First-principles data

When bulk Cu3Pt (ordered L1_2, Pm-3m) is measured, the band gap is 0 eV (metallic, no gap).
Task: estimate the DFT (LDA) result for the (111) surface of Cu3Pt in Pm-3m (6.5 Å film).
Answer: calculated band gap 0.00 eV

Task: estimate the PBE+D3(BJ) result for an atomically thin sheet of monoclinic HfZrSe₄ in C2/m (3-layer stack).
Answer: mean distance to the nearest neighbour 2.673 Å, height between the outermost atoms 15.33 Å and mean spacing of the layers 6.069 Å

When bulk TiO2 (rutile, P42/mnm) is measured, the band gap is 3.05 eV (298 K).
Q: What does DFT-r2SCAN give for the (001) surface of rutile (TiO₂) (4.4 Å slab)?
A: The calculated band gap is 1.76 eV.

Q: What does DFT-PBE give for the (001) surface of cubic PdSi in P2₁3 (4.9 Å slab)?
A: The surface energy is 0.60 J/m².

Task: estimate the DFT-r2SCAN result for substitutional Si on the In site (site 3 of 3) in trigonal PtHgIn in P3m1 (1 out of 12).
Answer: density of states within about 0.4 eV of the Fermi level 0.342 states/eV per atom

Task: estimate the DFT-PBE result for substitutional In on the Si site in β-Si₃N₄ (1 out of 12) (remark: doubtful: the moment doesn't fit the electron count, so bands are partly filled on this k-mesh).
Answer: net spin moment of the cell 0.669 μB and largest spin moment on one atom 0.203 μB

Measurements on Sn (I41/amd) find a vacancy formation energy of 0.5 eV (polycrystal, cast sample, positron annihilation).
Task: estimate the DFT-r2SCAN result for a neutral Sn vacancy in gray tin (Sn) (32-site supercell, all Δμ = 0 relative to the elemental phases) (remark: doubtful).
Answer: formation energy 2.41 eV

Experimentally, CdTe (F-43m) has a band gap of 1.44 eV (298 K).
Q: What does DFT (LDA) give for zinc blende CdTe in F4̄3m?
A: The calculated widest gap near the Fermi level is 0.716 eV and the calculated gap between filled and empty levels is 0.716 eV.

Task: estimate the DFT-PBEsol result for monoclinic ZrNb₂Mo₃C₆ in P2/m.
Answer: volume 10.8 Å³ per atom

Task: estimate the DFT-PBEsol result for the (110) surface of orthorhombic Fe₂PtCo in Pmmm (4.2 Å slab).
Answer: mean distance to the nearest neighbour 2.387 Å, distance between the film's outermost nuclei 2.285 Å and shortest distance between two atoms 2.333 Å

Q: What does DFT-PBE give for monoclinic ScInAl₂Zn₂O₈ in Pm?
A: The mean distance from In to its 6 nearest neighbours is 2.202 Å and the mean distance from Sc to its 6 nearest neighbours is 2.147 Å.

Task: estimate the DFT (LDA) result for monoclinic Ga₃AsP₂O₁₂ in C2.
Answer: electron effective mass 0.58 electron masses

Experimentally, bulk Cs2O (R-3m) has a band gap of 2.0 eV (approximate).
Q: What does PBE0@PBE give for the (112̄0) surface of rhombohedral Cs₂O in R3̄m (12.8 Å slab)?
A: The calculated band gap is 2.53 eV.

Q: What does PET-OMAD-S (machine-learned potential) give for a neutral Nb vacancy (site 1 of 2) in TaNb3N4 in P-6m2 (32-atom cell, from the pure elements)?
A: The formation energy is 2.99 eV.

Q: What does DFT-PBEsol give for the (100) surface of Ni2Cu3 in C2/m (10.8 Å film)?
A: The density of states within about 0.2 eV of the Fermi level is 1.115 states/eV per atom.

Q: What does DFT (LDA) give for an atomically thin sheet of orthorhombic AsN in Cmc2₁ (2-layer stack)?
A: The ionization energy is 5.07 eV.

Q: What does DFT-r2SCAN give for substitutional Al on the Cd site in zinc blende CdO (1 out of 16)?
A: The lattice constant a is 5.041 Å, the mean distance from the doped site to its 4 nearest neighbours is 1.795 Å and the change in volume per atom is -3.111 %.

Task: estimate the DFT-PBE result for the (100) surface of Pb5SSe4 in Immm (4.4 Å film).
Answer: electron affinity 3.34 eV

Task: estimate the DFT-r2SCAN result for substitutional Mn on the Ti site in monoclinic TiVSi₄ in C2 (1 out of 6).
Answer: density of states within about 0.4 eV of the Fermi level 0.395 states/eV per atom, spin polarisation near the Fermi level -4.66 %, net spin moment of the cell 2.743 μB and largest spin moment on one atom 2.628 μB

Task: estimate the DFT-PBE result for substitutional Zr on the Ti site in rock salt TiC in Fm3̄m (1 out of 16).
Answer: lattice constant a 4.363 Å, mean distance from the doped site to its 6 nearest neighbours 2.239 Å and change in volume per atom 1.897 %

Task: estimate the revTPSS result for the (0001) surface of trigonal SrCd₂As₂ in P3̄m1 (22.0 Å slab).
Answer: calculated smallest direct gap 0.398 eV

Task: estimate the DFT-PBEsol result for monoclinic Ga₂Al₂SiO₈ in C2/m (remark: doubtful).
Answer: hole mass (harmonic mean over directions) 4.111 m_e

Q: What does DFT-PBE give for a thin (001)-oriented layer of Mg₂Zn (film thickness ca. 10 Å, {0001} surface in the underlying hexagonal setting, Cd substitution at the outermost Mg positions)?
A: The work function is 4.10 eV.

Q: What does MACE-MPA-0 (machine-learned potential) give for Sr2NbPbO6 in P4/mmm?
A: The volume is 15.4 Å³ per atom.